Calculated properties

Calculations on Ga₂Si₂O₇ [P2₁/c] with r2SCAN (remark: without LO-TO splitting) yield an ω_max(Γ) of 1197 cm^-1.